DFT results

Crystal	Symmetry	System	Method	Remark	Isotropic ²⁷Al HFCC [MHz]	²⁷Al anisotropic hyperfine constant b (A∥ = a + 2b) [MHz]
α-Al2O3	R-3c	Mn on Al's site, charge +1, spin 3/2, about C3 symmetry, nucleus: Al with 6 O at 1.84 to 1.99 Å, 2.82 Å from the atom with the most spin, mean of 3 alike	HSE06	the isotropic part lacks core polarization	4.33	1.05
AlN	-	Mn(Al) defect, charge +1, spin 3/2, about Cs symmetry, nucleus: Al with 4 N at 1.87 to 1.94 Å, 3.13 Å from the atom with the most spin	HSE06	the isotropic part lacks core polarization	4.73	0.82